{"formula": "hydroxylated α-cristobalite SiO₂(101) (single silanols, 4.9 OH/nm²)", "case": "band of the O-H stretch of weakly hydrogen-bonded OH bonded to Ga and Si (one mode per cell) at the reacting site after the step O-SiMe3* + GaMe3 → O-GaMe2* + SiMe4 (earlier: SiMe3(NMe2) binds at O-H and loses NMe2 as HNMe2), 1.6 nm² surface cell", "xc": "PBEsol", "remark": "not checked against measurements; the product may have lower forms", "infrared band strength per cell for out-of-plane polarisation [km/mol]": 1.2}
{"formula": "(2×1)-reconstructed Si(100) surface with each dimer capped by one OH and one H and all OH on the same side of the row", "case": "band of the rock of CH2 bonded to C and N (mixed with the rock of CH3 bonded to C; the lower in wavenumber of 2 such; 3 modes per cell) at the reacting site after the step O-H* + Hf(NEtMe)4 → O-Hf(NEtMe)3* + HNEtMe, 1.2 nm² surface cell", "xc": "rev-vdW-DF2", "remark": "not checked against measurements; the product may have lower forms", "infrared band strength per cell for out-of-plane polarisation [km/mol]": 2.6}
{"formula": "InGaZnO₄ (amorphous, surface OH: 6.9 nm⁻²)", "case": "band of the O-H stretch of OH bonded to Ga and Ti (one mode per cell) at the reacting site after the step O-H* + TiCl4 → O-TiCl3* + HCl, 1.2 nm² surface cell", "xc": "rev-vdW-DF2", "remark": "not checked against measurements; one small patch, and a learned potential made the glass; the product may have lower forms", "infrared band strength per cell for out-of-plane polarisation [km/mol]": 19}
{"formula": "β-Si₃N₄(0001) functionalized with NH₂ at 6.0/nm² and NH at 6.0/nm²", "case": "band of the bend of NH bonded to two Si (the 2nd highest in wavenumber of 4 such; one mode per cell) at the reacting site after the step N-H* + SiCl4 → N-SiCl3* + HCl, 1.5 nm² surface cell", "xc": "PBEsol", "remark": "not checked against measurements; the product may have lower forms; rough, from few k-points", "infrared intensity per cell, sum of the two in-plane polarizations [km/mol]": 220}
{"formula": "hydroxylated (-111) face of monoclinic-phase HfO₂ with singly coordinated OH at 2.3 nm⁻² and bridging OH at 2.3 nm⁻²", "case": "band of the antisymmetric Si-Cl stretch of Cl bonded to Hf and Si (mixed with the antisymmetric Hf-O stretch of O bonded to three Hf and Si; one mode per cell) at the reacting site after the step O-H* + Si2Cl6 → O-Si(SiCl3)Cl2* + HCl (SiCl3 = trichlorosilyl), 1.3 nm² surface cell", "xc": "r2SCAN+rVV10", "remark": "not checked against measurements; the product may have lower forms", "infrared band strength per cell for out-of-plane polarisation [km/mol]": 0.2}